Computed values

1. RuNiGe4 (R-3m), +2% uniaxial strain along [11-20]: r²SCAN DOS near EF (about ±0.2 eV) 0.435 states/eV per atom
2. ordered Cd₀.₂Zn₀.₈S (R3m, #160): r²SCAN ΔEf -0.92 eV atom⁻¹
3. GaLuO₃ (C2/m, #12): WC average electron effective mass 0.33 m0
4. VW₂HfO₈ (P2/m, #10): MACE-MPA-0 (machine-learned potential) (remark: without LO-TO splitting) highest optical phonon frequency at Γ 678 1/cm
5. SnCuAg₂ (P2₁/m, #11), ε_biax = -1.5% in the (010) plane: r²SCAN DOS near EF (about ±0.2 eV) 0.243 states/eV per atom, strain energy per atom 3.160 meV per atom, mean in-plane stress (negative in compression) -1.873 GPa
6. WGe₂ (I4/mmm, #139), at p = 4.5 GPa: GGA-PBE volume 15.2 A^3/atom
7. AlBN₂ (P-6m2, #187): PBEsol+D3 calculated band gap Eg 2.98 eV
8. CuCo (P-6m2, #187), uniaxially strained by +0.8% along [11-20]: GGA-PBEsol calculated band gap Eg 0.00 eV
9. Al7Ga2P3As6 (Cm), -4.5% uniaxial strain along [100], other dimensions held: GGA-PBEsol mean distance to the closest neighbouring atom 2.366 Å, shortest As nearest-neighbour distance 2.387 Å, first-shell As bond distance (max.) 2.432 Å
10. Si2GeO6 (C2), +1% uniaxial strain along [010]: optB88-vdW (remark: doubtful) directional harmonic mean hole mass ⟨1/mh*⟩⁻¹ 3.640 m0
11. Ge₂COS (Cc, #9), ε_biax = -1.5% in the (001) plane: PBE0@PBE calculated min. direct gap 3.385 eV
12. Ni2In-type NiFeGe, ε_biax = +2.4% in the (11-20) plane: DFT-LDA magnetic moment 0.53 μB/atom
13. Cd₂RbCsF₆ (Fm-3m, #225): RPBE average electron effective mass 0.43 m0
14. InAs (P4/nmm, #129): PET-MAD-S 1.6 (machine-learned potential) (remark: doubtful: it includes the strain energy of another functional's geometry) ΔEf -0.04 eV atom⁻¹ [expt.: InAs (F-43m): formation enthalpy -57.8 kJ/mol, or -0.3 eV/atom]
15. MoTi₃Si₄ (Pmmm, #47), ε_biax = -2.25% in the (010) plane: DFT-LDA (remark: doubtful) strain energy per atom 14.57 meV per atom
16. Sc2InN3 (Immm): GGA-PBEsol energy difference ΔE with respect to the C2/m arrangement having 44% dissimilar-atom pairs 8.953 meV per atom